First-principles data

We ran DLPNO-CCSD(T)/CBS//B3LYP-D4 plus ωB97M-V/SMD solvation on the splitting by HF, with water as the solvent, of the Si–O bond in the Si(SiH3)3-OH cluster used to model silicon (3 additional explicit water molecules, 1 M etchant, associative mechanism) (remark: this method missed its lab check; the change with temperature is unreliable) and found that its log₁₀(k_TST/s⁻¹) per bond (80 °C, [etchant] = 1 M) is -1.4.
When the aqueous cleavage of the Si-O bond of Si(OH)3-OAl(OH)3⁻ (a cluster model of a silicate of Al) by acid hydrolysis with H3O⁺ (3 additional explicit water molecules, 1 M etchant, associative mechanism) is calculated with PBE0-D3(BJ)/SMD//B3LYP-D4 (remark: this method missed its lab check; the change with temperature is unreliable; the metal has fewer neighbors than in many solids, so may react far more easily than its film; the metal may hold too few waters; forms with a further bridge, which can be much lower, were left out), the log₁₀(k_TST/s⁻¹) per bond (80 °C, [etchant] = 1 M) is -0.1 and the log₁₀(k_TST/s⁻¹) per bond (160 °C, [etchant] = 1 M) is 2.1.
When aqueous-phase splitting of the Ga(OH)2(H2O)-OZn(OH)(H2O)2 cluster at its Ga-O linkage by HF (model for IGZO, ITO and other In, Ga, Zn or Sn oxides) (pathway with the entering group first bound to the metal, at 1 M etchant with 3 more explicit waters) is calculated with PBE0-D3(BJ)/SMD//B3LYP-D4 (remark: this method missed its lab check; the change with temperature is unreliable; the metal has fewer neighbors than in many solids, so may react far more easily than its film; the metal may hold too few waters; ωB97M-V's barriers on metals are below measured ones; forms with a further bridge, which can be much lower, were left out), the log₁₀(k_TST/s⁻¹) per bond (80 °C, [etchant] = 1 M) is 8.1.
When the aqueous cleavage of the Si-H bond of SiH2F-H by OH⁻ (3 further explicit waters, etchant at 1 mol/L, associative path) is calculated with PBE0-D3(BJ)/SMD//B3LYP-D4 (remark: this method missed its lab check; the change with temperature is unreliable), the log₁₀(k_TST/s⁻¹) per bond (80 °C, [etchant] = 1 M) is 5.5.
When the Ge(GeH3)3-GeH3 + CH3COOOH reaction (aqueous Ge-Ge oxidation, cluster model of Ge) (oxidation in a single elementary step, 1 molar etchant, 3 more waters included explicitly) is calculated with r2SCAN-D4/SMD//B3LYP-D4 (remark: this method missed its lab check; the change with temperature is unreliable; B3LYP-D4 and ωB97M-V disagree, so the saddle may be misplaced; ωB97M-V's barriers for Ge and SiGe are far above those from measured etch rates), the log₁₀(k_TST/s⁻¹) per bond (80 °C, [etchant] = 1 M) is -2.4.
We ran ωB97M-V/C-PCM//B3LYP-D4 on Ge–Si oxidation by HO2⁻(aq) in SiGe modeled as the GeH(OH)2-SiH3 cluster (3 additional explicit water molecules, 1 M etchant, stepwise oxidation) (remark: this method missed its lab check; the change with temperature is unreliable; ωB97M-V's barriers for Ge and SiGe are far above those from measured etch rates) and found that its log₁₀(k_TST/s⁻¹) per bond (80 °C, [etchant] = 1 M) is 8.9.
We ran ωB97M-V/C-PCM//B3LYP-D4 on the aqueous cleavage of the Si-Si bond of Si(OH)-Si across the dimer of a nine-atom cage cut from Si(100) and capped with H (a cluster model of silicon) by HF (3 further explicit waters, etchant at 1 mol/L, associative path) (remark: this method missed its lab check; the change with temperature is unreliable) and found that its log₁₀(k_TST/s⁻¹) per bond (80 °C, [etchant] = 1 M) is 1.3.
We ran LC-ωPBE-D3(BJ)/SMD//B3LYP-D4 on the oxidation of the Si–Ge bond in SiH2(GeH3)-GeH3 (a cluster model of SiGe) by aqueous H2O2 in the presence of NH3 (3 more explicit waters, c(etchant) = 1 mol/L, etchant preassembled, oxidation in multiple steps) (remark: this method missed its lab check; the change with temperature is unreliable; ωB97M-V's barriers for Ge and SiGe are far above those from measured etch rates) and found that its log10(k_Eyring/s⁻¹) per bond at 80 °C with 1 mol/L pre-associated etchant is -5.6.
When the reaction of H3PO4 with InCl2(H2O)–PH2 (model compound for InP) that cleaves the In–P linkage in aqueous solution (pathway with the entering group first bound to the metal, at 1 M etchant with 3 more explicit waters) is calculated with ωB97M-V/C-PCM//B3LYP-D4 (remark: this method missed its lab check; the change with temperature is unreliable; the metal has fewer neighbors than in many solids, so may react far more easily than its film; the metal may hold too few waters; ωB97M-V's barriers on metals are below measured ones), the log₁₀(k_TST/s⁻¹) per bond (80 °C, [etchant] = 1 M) is 3.2 and the log₁₀(k_TST/s⁻¹) per bond (160 °C, [etchant] = 1 M) is 3.3.
We ran r2SCAN-D4/SMD//B3LYP-D4 on the aqueous cleavage of the Al-N bond of Al(OH)2(H2O)-NHAl(OH)2(H2O) (a cluster model of AlN) by HF2⁻ (3 further explicit waters, etchant at 1 mol/L, a path on which the metal first binds the new group) (remark: this method missed its lab check; the change with temperature is unreliable; the metal has fewer neighbors than in many solids, so may react far more easily than its film; the metal may hold too few waters; ωB97M-V's barriers on metals are below measured ones; forms with a further bridge, which can be much lower, were left out) and found that its log₁₀(k_TST/s⁻¹) per bond (80 °C, [etchant] = 1 M) is 6.6.
When the aqueous cleavage of the B-O bond of [B(OH)3-OSiH3]⁻ (a cluster model of borosilicate glass) by water (3 further explicit waters, in pure water, dissociative path) is calculated with DLPNO-CCSD(T)/CBS//B3LYP-D4 plus ωB97M-V/SMD solvation (remark: this method missed its lab check; the change with temperature is unreliable), the decadic logarithm of the Eyring–Polanyi rate per bond in s⁻¹ at 80 °C in neat water is 4.9 and the decadic logarithm of the Eyring–Polanyi rate per bond in s⁻¹ at 160 °C in neat water is 4.9.
When the aqueous oxidation of the Ge-Si bond of GeH2(SiH3)-SiH3 (a cluster model of SiGe) by H2O2 with F⁻ (3 further explicit waters, etchant at 1 mol/L, its parts already together, multistep oxidation) is calculated with LC-ωPBE-D3(BJ)/SMD//B3LYP-D4 (remark: this method missed its lab check; the change with temperature is unreliable; ωB97M-V's barriers for Ge and SiGe are far above those from measured etch rates), the log10(k_Eyring/s⁻¹) per bond at 80 °C with 1 mol/L pre-associated etchant is -8.4.
We ran r2SCAN-D4/SMD//B3LYP-D4 on the aqueous cleavage of the Si-O bond of SiH3-OSiH3 (a cluster model of hydrogen silsesquioxane) by F⁻ (3 further explicit waters, etchant at 1 mol/L, associative path) (remark: this method missed its lab check; the change with temperature is unreliable; rough, as its top isn't a saddle) and found that its log₁₀(k_TST/s⁻¹) per bond (80 °C, [etchant] = 1 M) is 2.3.
We ran ωB97M-V/C-PCM//B3LYP-D4 on the aqueous cleavage of the Si-O bond of Si(OH)3-OSi(OH)3 (a cluster model of SiO2) by water (1 further explicit water, in pure water, associative path) (remark: this method missed its lab check; the change with temperature is unreliable) and found that its decadic logarithm of the Eyring–Polanyi rate per bond in s⁻¹ at 80 °C in neat water is -5.1 and its decadic logarithm of the Eyring–Polanyi rate per bond in s⁻¹ at 160 °C in neat water is -3.5.
We ran ωB97M-V/C-PCM//B3LYP-D4 on OH⁻-induced rupture of the Si–C bond of Si(OH)3-CH2CH2SiH3 (a molecular model of SiC or SiCO) in aqueous media (3 additional explicit water molecules, 1 M etchant, associative mechanism) (remark: this method missed its lab check; the change with temperature is unreliable) and found that its log₁₀(k_TST/s⁻¹) per bond (80 °C, [etchant] = 1 M) is -7.5.
When HF-induced Si–Si bond scission in the silicon model cluster Si(SiH3)(OH)2–SiH3 in the aqueous phase (3 additional explicit water molecules, 1 M etchant, associative mechanism) is calculated with PBE0-D3(BJ)/SMD//B3LYP-D4 (remark: this method missed its lab check; the change with temperature is unreliable), the log₁₀(k_TST/s⁻¹) per bond (80 °C, [etchant] = 1 M) is 0.5.
When the reaction of HF with GaCl2(H2O)–AsH2 (model compound for GaAs) that cleaves the Ga–As linkage in aqueous solution (pathway with the entering group first bound to the metal, at 1 M etchant with 3 more explicit waters) is calculated with PBE0-D3(BJ)/SMD//B3LYP-D4 (remark: this method missed its lab check; the change with temperature is unreliable; the metal has fewer neighbors than in many solids, so may react far more easily than its film; the metal may hold too few waters; ωB97M-V's barriers on metals are below measured ones), the log₁₀(k_TST/s⁻¹) per bond (80 °C, [etchant] = 1 M) is 5.8.
When the aqueous cleavage of the Si-H bond of Si(GeH3)2F-H (a cluster model of SiGe) by F⁻ (3 further explicit waters, etchant at 1 mol/L, associative path) is calculated with PBE0-D3(BJ)/SMD//B3LYP-D4 (remark: this method missed its lab check; the change with temperature is unreliable), the log₁₀(k_TST/s⁻¹) per bond (80 °C, [etchant] = 1 M) is -2.1.
When silicon–hydrogen bond cleavage by the OH⁻ ion in water for silicon modeled as a Si(SiH3)(OH)2-H cluster (3 additional explicit water molecules, 1 M etchant, associative mechanism) is calculated with PBE0-D3(BJ)/SMD//B3LYP-D4 (remark: this method missed its lab check; the change with temperature is unreliable), the log₁₀(k_TST/s⁻¹) per bond (80 °C, [etchant] = 1 M) is 5.5.
When the aqueous cleavage of the Si-O bond of Si(OSi(OH)3)2F-OSi(OH)3 (a cluster model of SiO2) by OH⁻ (3 additional explicit water molecules, 1 M etchant, associative mechanism) is calculated with PBE0-D3(BJ)/SMD//B3LYP-D4 (remark: this method missed its lab check; the change with temperature is unreliable), the log₁₀(k_TST/s⁻¹) per bond (80 °C, [etchant] = 1 M) is 3.5.
We ran LC-ωPBE-D3(BJ)/SMD//B3LYP-D4 on the HF2⁻-induced splitting of the Ti–O bond in a water-solvated titanium silicate cluster (Ti(OH)3-OSi(OH)3) (pathway with the entering group first bound to the metal, at 1 M etchant with 3 more explicit waters) (remark: this method missed its lab check; the change with temperature is unreliable; the metal has fewer neighbors than in many solids, so may react far more easily than its film; the metal may hold too few waters; ωB97M-V's barriers on metals are below measured ones; forms with a further bridge, which can be much lower, were left out) and found that its log₁₀(k_TST/s⁻¹) per bond (80 °C, [etchant] = 1 M) is 5.3.
When neutral In–N bond hydrolysis in InCl2(H2O)–NH2 (InN cluster model) in water (+3 explicit H2O, pure H2O, hydrolysis) is calculated with ωB97M-V/C-PCM//B3LYP-D4 (remark: this method missed its lab check; the change with temperature is unreliable; the metal has fewer neighbors than in many solids, so may react far more easily than its film; the metal may hold too few waters; ωB97M-V's barriers on metals are below measured ones), the decadic logarithm of the Eyring–Polanyi rate per bond in s⁻¹ at 80 °C in neat water is 4.5 and the decadic logarithm of the Eyring–Polanyi rate per bond in s⁻¹ at 160 °C in neat water is 6.0.
When the aqueous cleavage of the B-O bond of B(OH)2-OH by H2O2 (keeping its O-O bond) (3 additional explicit water molecules, 1 M etchant, associative mechanism) is calculated with DLPNO-CCSD(T)/CBS//B3LYP-D4 plus ωB97M-V/SMD solvation (remark: this method missed its lab check; the change with temperature is unreliable), the log₁₀(k_TST/s⁻¹) per bond (80 °C, [etchant] = 1 M) is 1.1.
When the aqueous oxidation of the Si-Si bond of SiF3-Si(SiH3)3 (a cluster model of silicon) by peracetic acid (3 further explicit waters, etchant at 1 mol/L, multistep oxidation) is calculated with LC-ωPBE-D3(BJ)/SMD//B3LYP-D4 (remark: this method missed its lab check; the change with temperature is unreliable), the log₁₀(k_TST/s⁻¹) per bond (80 °C, [etchant] = 1 M) is 1.4.
We ran LC-ωPBE-D3(BJ)/SMD//B3LYP-D4 on the aqueous cleavage of the Si-N bond of Si(NH2)3-NHSi(NH2)3 (a cluster model of silicon nitride) by water (helped by H3PO4) (3 further explicit waters, etchant at 1 mol/L, associative path) (remark: this method missed its lab check; the change with temperature is unreliable; probably overstates the barrier, as another protonated group would leave first; ωB97M-V's Si-N barriers are far below those from measured etch rates) and found that its log₁₀(k_TST/s⁻¹) per bond (80 °C, [etchant] = 1 M) is 5.7 and its log₁₀(k_TST/s⁻¹) per bond (160 °C, [etchant] = 1 M) is 7.2.
When Si-H bond oxidation by HO2⁻ in water (Si cluster model Si(SiH3)(OH)2-H) (3 additional explicit water molecules, 1 M etchant, stepwise oxidation) is calculated with LC-ωPBE-D3(BJ)/SMD//B3LYP-D4 (remark: this method missed its lab check; the change with temperature is unreliable), the log₁₀(k_TST/s⁻¹) per bond (80 °C, [etchant] = 1 M) is 0.0.
We ran LC-ωPBE-D3(BJ)/SMD//B3LYP-D4 on the breaking of the Si–C bond in Si(CH2SiH3)(OH)2-CH2SiH3 (model cluster for SiC or SiCO) by aqueous HF (3 additional explicit water molecules, 1 M etchant, dissociative pathway) (remark: this method missed its lab check; the change with temperature is unreliable) and found that its log₁₀(k_TST/s⁻¹) per bond (80 °C, [etchant] = 1 M) is -10.3.
We ran LC-ωPBE-D3(BJ)/SMD//B3LYP-D4 on the silicon nitride wet-etch step in which water, aided by H2SO4, cleaves the Si-N bond of the model cluster Si(NH2)3-NH2 in aqueous solution (microsolvated by 3 additional H2O, c(preassociated etchant) = 1 mol/L, associative path) (remark: this method missed its lab check; the change with temperature is unreliable; ωB97M-V's Si-N barriers are far below those from measured etch rates) and found that its log10(k_Eyring/s⁻¹) per bond at 80 °C with 1 mol/L pre-associated etchant is 5.4 and its log10(k_Eyring/s⁻¹) per bond at 160 °C with 1 mol/L pre-associated etchant is 7.0.
When Si–H bond scission by OH⁻(aq) in the SiGeSn model cluster Si(SiH3)(SnH3)(OH)–H (3 additional explicit water molecules, 1 M etchant, associative mechanism) is calculated with ωB97M-V/C-PCM//B3LYP-D4 (remark: this method missed its lab check; the change with temperature is unreliable), the log₁₀(k_TST/s⁻¹) per bond (80 °C, [etchant] = 1 M) is 5.7.
When Si–O bond cleavage in Si(OSiH3)(OH)2-OSiH3 (a cluster model of SiO2) by HF2⁻ in aqueous solution (3 additional explicit water molecules, 1 M etchant, associative mechanism) is calculated with DLPNO-CCSD(T)/CBS//B3LYP-D4 plus ωB97M-V/SMD solvation (remark: this method missed its lab check; the change with temperature is unreliable), the log₁₀(k_TST/s⁻¹) per bond (80 °C, [etchant] = 1 M) is 2.4.
We ran r2SCAN-D4/SMD//B3LYP-D4 on HF2⁻-induced rupture of the Si–C bond of Si(OH)3-CH2SiH3 (a molecular model of SiC or SiCO) in aqueous media (2 additional explicit water molecules, 1 M etchant, associative mechanism) (remark: this method missed its lab check; the change with temperature is unreliable) and found that its log₁₀(k_TST/s⁻¹) per bond (80 °C, [etchant] = 1 M) is -9.2.
When Si–O bond cleavage in Si(OH)3-OB(OH)2 (a borosilicate glass cluster model) by H3PO4 in aqueous solution (3 additional explicit water molecules, 1 M etchant, associative mechanism) is calculated with PBE0-D3(BJ)/SMD//B3LYP-D4 (remark: this method missed its lab check; the change with temperature is unreliable), the log₁₀(k_TST/s⁻¹) per bond (80 °C, [etchant] = 1 M) is 2.7 and the log₁₀(k_TST/s⁻¹) per bond (160 °C, [etchant] = 1 M) is 2.4.